Computed values

According to r²SCAN, Ca3Si5 in #189 has a theoretical density of 2.422 g/cm3, an average nearest-neighbour interatomic distance of 2.642 Å, a cell parameter a of 6.940 Å, a unit-cell parameter c of 4.285 Å and an average distance from the Ca site to its 10 nearest neighbors of 3.152 Å.

At the r²SCAN level, TiLaAs in #129 shows a theoretical density of 6.383 g/cm3, an average nearest-neighbour interatomic distance of 2.824 Å, a cell parameter a of 4.062 Å, a unit-cell parameter c of 8.253 Å and an average distance from the Ti site to its 8 nearest neighbors of 2.783 Å.